Calculated properties

GeHfO4 (space group P-3m1), 25% unlike-species pairs, P3m1 ordering
functional: r²SCAN
energy relative to the P-6m2 order: 98.79 meV/atom

GeTiO4 (space group P-3m1), 25% unlike-species pairs, P-3m1 ordering
functional: SevenNet-0 (machine-learned potential)
energy relative to the P-6m2 order: 41.69 meV/atom